First-principles data

tellurium trioxide (TeO3) (R-3c), -3% biaxial strain parallel to (0001)
functional: PET-MAD-S 1.6+D3(BJ) (machine-learned potential)
E_strain: 12.25 meV per atom
average in-plane stress (tensile positive): -6.141 GPa

YAgSe2 (C2/m), -1% biaxial strain parallel to (010)
functional: PBEsol
E_strain: 1.255 meV per atom
average in-plane stress (tensile positive): -0.826 GPa

AlIn3P2AsSb (P1), -1% uniaxial strain along [010]
functional: PBEsol
E_strain: 0.449 meV per atom
axial stress under uniaxial loading (tensile positive): -0.532 GPa

silicon carbide (SiC) (Imm2), +3% biaxial strain parallel to (001)
functional: PET-OMat-S+D3(BJ) (machine-learned potential)
E_strain: 30.71 meV per atom
average in-plane stress (tensile positive): 13.06 GPa

rock salt magnesium selenide (Fm-3m), -2% biaxial strain parallel to (001)
functional: r2SCAN
E_strain: 7.884 meV per atom
average in-plane stress (tensile positive): -3.220 GPa

Cd3Zn2Se3STe (Cm), +1% uniaxial strain along [010]
functional: Stillinger-Weber (force field)
E_strain: 0.656 meV per atom
axial stress under uniaxial loading (tensile positive): 0.808 GPa

Sr4SbTe2Cl (I4/mmm), +2.4% biaxial strain parallel to (100)
functional: r2SCAN
E_strain: 9.075 meV per atom
average in-plane stress (tensile positive): 1.551 GPa

Sn5GeSi3C3 (Cm), -1% biaxial strain parallel to (010)
functional: CHGNet 0.3.0 (machine-learned potential)
E_strain: 1.357 meV per atom
average in-plane stress (tensile positive): -1.219 GPa

Hf2TiS5Se (Cm), +4.5% uniaxial strain along [100]
functional: rVV10
E_strain: 3.558 meV per atom
axial stress under uniaxial loading (tensile positive): 1.012 GPa

scheelite-type calcium molybdate (I4_1/a), -1% biaxial strain parallel to (001)
functional: MACE-MPA-0 (machine-learned potential)
E_strain: 1.275 meV per atom
average in-plane stress (tensile positive): -1.509 GPa

AlSn3Cu2 (Fmm2), -3.6% uniaxial strain along [010]
functional: MACE-MPA-0 (machine-learned potential)
E_strain: 4.196 meV per atom
axial stress under uniaxial loading (tensile positive): -1.853 GPa

CdGaSbS (R3m), -1.6% biaxial strain in the (11-20) plane
functional: PET-MAD-S 1.6 (machine-learned potential)
E_strain: 4.317 meV per atom
average in-plane stress (tensile positive): -1.639 GPa